Calculated properties

1. Nb9Te8 (P1): r²SCAN mean Bader effective charge Q<sub>B</sub> of Nb 0.73 e, mean Bader effective charge Q<sub>B</sub> of Te -0.82 e
2. FeZnAc<sub>2</sub>O<sub>6</sub> (C2/m): r²SCAN+U mean Bader effective charge Q<sub>B</sub> of Zn 1.41 e, mean Bader effective charge Q<sub>B</sub> of Fe 1.92 e, mean Bader effective charge Q<sub>B</sub> of Ac 2.29 e, mean Bader effective charge Q<sub>B</sub> of O -1.32 e
3. Ga<sub>2</sub>Sc<sub>4</sub>O (P2<sub>1</sub>/m): r²SCAN mean Bader effective charge Q<sub>B</sub> of Sc 1.48 e, mean Bader effective charge Q<sub>B</sub> of Ga -2.25 e, mean Bader effective charge Q<sub>B</sub> of O -1.43 e
4. K<sub>3</sub>Ge(OH)S<sub>3</sub>·H<sub>2</sub>O (P-1): r²SCAN mean Bader effective charge Q<sub>B</sub> of K 0.85 e, mean Bader effective charge Q<sub>B</sub> of Ge 1.66 e, mean Bader effective charge Q<sub>B</sub> of O -1.28 e, mean Bader effective charge Q<sub>B</sub> of H 0.58 e, mean Bader effective charge Q<sub>B</sub> of S -1.12 e
5. PdTi<sub>2</sub>Sb (P4/mmm): r²SCAN mean Bader effective charge Q<sub>B</sub> of Ti 1.07 e, mean Bader effective charge Q<sub>B</sub> of Pd -1.29 e, mean Bader effective charge Q<sub>B</sub> of Sb -0.85 e
6. PtLa<sub>2</sub>Se (P6<sub>3</sub>/mmc): r²SCAN+rVV10 mean Bader effective charge Q<sub>B</sub> of La 1.59 e, mean Bader effective charge Q<sub>B</sub> of Pt -1.83 e, mean Bader effective charge Q<sub>B</sub> of Se -1.36 e
7. Pt3Cu2Zn4 (C2/m): r²SCAN mean Bader effective charge Q<sub>B</sub> of Pt -0.81 e, mean Bader effective charge Q<sub>B</sub> of Cu 0.21 e, mean Bader effective charge Q<sub>B</sub> of Zn 0.50 e
8. InPO4·2H2O (P21/c): r²SCAN mean Bader effective charge Q<sub>B</sub> of In 2.13 e, mean Bader effective charge Q<sub>B</sub> of H 0.65 e, mean Bader effective charge Q<sub>B</sub> of P 3.88 e, mean Bader effective charge Q<sub>B</sub> of O -1.43 e
9. GaCoFe<sub>2</sub>C (C2/m): r²SCAN mean Bader effective charge Q<sub>B</sub> of Fe 0.52 e, mean Bader effective charge Q<sub>B</sub> of Co 0.24 e, mean Bader effective charge Q<sub>B</sub> of Ga 0.07 e, mean Bader effective charge Q<sub>B</sub> of C -1.35 e
10. TbKS<sub>2</sub> (R-3m): r²SCAN+rVV10 mean Bader effective charge Q<sub>B</sub> of K 0.80 e, mean Bader effective charge Q<sub>B</sub> of Tb 1.96 e, mean Bader effective charge Q<sub>B</sub> of S -1.38 e
11. Ca6PdAg3 (P21/m): r²SCAN mean Bader effective charge Q<sub>B</sub> of Ca 1.26 e, mean Bader effective charge Q<sub>B</sub> of Pd -2.08 e, mean Bader effective charge Q<sub>B</sub> of Ag -1.82 e
12. AgPdLa<sub>3</sub> (C2/m): r²SCAN mean Bader effective charge Q<sub>B</sub> of La 0.99 e, mean Bader effective charge Q<sub>B</sub> of Pd -1.63 e, mean Bader effective charge Q<sub>B</sub> of Ag -1.34 e
13. CeNiSn (Pnma): r²SCAN mean Bader effective charge Q<sub>B</sub> of Ce 1.34 e, mean Bader effective charge Q<sub>B</sub> of Ni -0.73 e, mean Bader effective charge Q<sub>B</sub> of Sn -0.61 e
14. La2Pt4Ge3P (Pm): r²SCAN mean Bader effective charge Q<sub>B</sub> of La 1.65 e, mean Bader effective charge Q<sub>B</sub> of Pt -0.97 e, mean Bader effective charge Q<sub>B</sub> of Ge 0.26 e, mean Bader effective charge Q<sub>B</sub> of P -0.19 e
15. LaAs<sub>2</sub> (P2<sub>1</sub>/c): r²SCAN+rVV10 mean Bader effective charge Q<sub>B</sub> of La 1.62 e, mean Bader effective charge Q<sub>B</sub> of As -0.81 e
16. AuAg<sub>2</sub>Mg (P4/mmm): r²SCAN mean Bader effective charge Q<sub>B</sub> of Mg 1.60 e, mean Bader effective charge Q<sub>B</sub> of Ag -0.30 e, mean Bader effective charge Q<sub>B</sub> of Au -1.01 e